Computed values

In the lab, GeSSe (α) shows a density of 4 g/cm³. With r²SCAN+D3(BJ), we obtain for GeSSe (P3m1) a unit-cell parameter a of 3.501 Å, a length of lattice vector c of 5.996 Å, a density of 4.791 g/cc, a mean nearest-neighbor separation of 2.466 Å and a mean layer spacing of 5.996 Å. With PBE+D3(BJ), we obtain for P incorporated on the Se sublattice (site 5 of 6) in ordered Ga0.5Al0.5Se0.75S0.25 (P3m1) (1-in-18 replacement) (remark: doubtful) a net spin magnetisation per cell of 0.124 μB and a highest spin magnetic moment among all atomic sites of 0.026 μB. With DFT (r2SCAN), we obtain for B incorporated on the Si sublattice (next to 4 Si) in C3Si5 (P-43m) (1-in-20 replacement) (remark: doubtful) a substitutional energy of -1.8 eV. Calculations on S substituting for N (site 7 of 8) in SnGe3Si2N8 (Pm) (1 in 16) with DFT (r2SCAN) yield a unit-cell parameter a of 8.046 Å, a lattice constant b of 3.134 Å, a length of lattice vector c of 7.985 Å, a mean distance between the dopant and its 3 nearest neighbours of 2.287 Å and a volumetric strain based on volume per atom of 4.478 %. With DFT (PBE), we obtain for ordered Sc0.8In0.2N (I4/m) a directionally averaged hole effective mass (harmonic mean) of 0.432 m₀, an arithmetic mean of the Voigt and Reuss shear moduli of 131.6 GPa, a Hill-averaged Young's modulus of 320.6 GPa, an elastic constant C11 of 346.7 GPa and an elastic constant C12 of 104.4 GPa. Calculations on Sn2SiGeO8 (Immm) with SCAN yield a directionally averaged hole effective mass (harmonic mean) of 1.363 m₀. With optB88-vdW, we obtain for TaMoS3Se (P3m1) a density of electronic states g(E) within roughly 0.4 eV on either side of the Fermi level of 0.340 states/eV per atom. Calculations on CdCl8Li5Na (Immm) with DFT (PBE) yield a compression modulus of 26 GPa.